Simulation summary

Formula	Case	Theory	Remark	Electric quadrupole coupling constant C_Q of the O-17 nucleus [MHz]
amorphous InGaZnO4 of low density (5.24 g/cm³)	O atom (bonded to 2 Ga and 1 Zn at 1.84 to 1.97 Å), defect-free, quenched sample 2	LAK on r2SCAN geometries	such values missed their lab check; a learned potential made the glass	4.22